We ran TM on an ultrathin sheet of PtTeSe4 (P-1, #2) (3L) (remark: doubtful) and found that its harmonic average of the effective mass of holes over crystal directions is 0.472 m_e.
When NdScO4 (Cm, #8) is calculated with PBEsol+SOC, the maximum spin magnetic moment on a single atom is 2.756 μ_B and the max. abs. orbital moment on a single atom is 1.769 μ_B.
We ran HSE06 on a neutral O vacancy (site 3 of 3) in LiBa5Nb4O15 (R-3m) (25-atom cell, from the pure elements) (remark: doubtful: it includes the strain energy of another functional's geometry) and found that its defect formation enthalpy ΔH_f is 6.2 eV.
We ran BEEF-vdW on S_N (site 1 of 3) in Hf2Zr4CN5 (Pmmm, #47) (1-in-20 replacement) and found that its D(E) averaged from about 0.4 eV below to about 0.4 eV above E_F is 0.326 states/eV per atom.
We ran PBEsol on a (10-10)-oriented surface of dinickel silicide (P-62m, #189) (film 11.1 angstroms in thickness) and found that its D(E) averaged from about 0.2 eV below to about 0.2 eV above E_F is 0.576 states/eV per atom.
We ran PBEsol on a neutral Zr vacancy in Zr4Ru7Ge6 (Im-3m) (34-atom cell, from the pure elements) and found that its defect formation enthalpy ΔH_f is 4.5 eV.
When the (001) surface of Ag4Al5 (P-1) (13.5 Å film) is calculated with HSEsol, the computed band gap is 0.0 eV.
We ran HSE06 on vanadium on the palladium site in B20 PdAl (3.12% V doping) (remark: doubtful) and found that its D(E) averaged from about 0.4 eV below to about 0.4 eV above E_F is 0.192 states/eV per atom.
We ran WC on Cs2CaCl4 (I4/mmm, #139) and found that its mean atomic volume is 34 Å3/atom.
We ran PBEsol on Ta3Pd (Cmmm) and found that its mean atomic volume is 17 Å3/atom.
When a (001)-oriented surface of Pd2Ge3 (Pnma, #62) (film 9.5 angstroms in thickness) is calculated with optB88-vdW, the E_vac − E_F is 4.7 eV.
When neutral Se_S (site 5 of 7) in Nb2W2S7Se (P1, #1) (24 atoms per supercell) is calculated with r2SCAN+D3(BJ), the average outward movement of the atoms coordinating the defect site is 0.031 Å and the maximum change in position of a host atom is 0.032 Å.
When LiZn7Ag6 (Amm2) is calculated with PBEsol (remark: doubtful: it relaxed to a cell whose proportions differ from the given one's by over 8%), the optical reflectivity at a wavelength of 589 nm is 74.10 %, the n(589 nm) is 1.025, the Im(ñ) at 589 nm is 3.424, the n(193 nm) is 0.821 and the Im(ñ) at 193 nm is 1.451.
When Ge5Si7 (Pmm2, #25) is calculated with PBEsol, the E_f is 0.0 eV/atom.
When neutral Va_Al (next to 2 As and 2 Sb) in In3Al3As2Sb4 (Cm, #8) (36-atom host supercell, chemical potentials taken from the elemental phases) is calculated with r2SCAN+SOC (remark: doubtful: it includes the strain energy of another functional's geometry), the defect formation enthalpy ΔH_f is 2.3 eV.
When Mg_Al in Al6Ge5 (R-3c, #167) (1-in-24 replacement) is calculated with MACE-MPA-0 (machine-learned potential), the energy of substitution is -0.1 eV.